DFT results

## O6 Pb2 Ti1 W1 [C2/m]
PET-OMat-S (machine-learned potential) results
lowest optical phonon at the zone centre (negative if imaginary): -321.0 cm⁻¹

## Hf1 N4 V1 Zr2 [Cm], -0.75% [100] uniaxial strain
DFT (PBEsol) results
volume: 10.9 Å³/atom

## TaWB [P4/mbm]
hybrid DFT (HSE06) results
remark: without LO-TO splitting
top optical phonon: 595 cm-1

## Al5 Ir2 Nb1 [I4/mmm], fixed NbNi2Al5 cell
DFT (r2SCAN) results
mean distance to the nearest neighbour: 2.549 Å
mean distance from the Ir site to its 12 nearest neighbours: 2.615 Å

## Mg2 O6 Ti1 Zr1 [P4/mmm]
DFT (PBEsol) results
remark: doubtful
hole mass (harmonic mean over directions): 1.644 m_e

## Al2 C2 Cr3 Hf1 [P3m1]
SevenNet-l3i5 (machine-learned potential) results
lowest optical phonon at the zone centre (negative if imaginary): 59.70 cm⁻¹

## Cu4 Nb1 [R-3m]
DFT (PBEsol) results
volume: 12.8 Å³/atom

## Cu1 Pd2 Sn1 [P4/mmm], external pressure of 4 GPa
DFT (PBEsol) results
lowest optical phonon at the zone centre (negative if imaginary): 108.4 cm⁻¹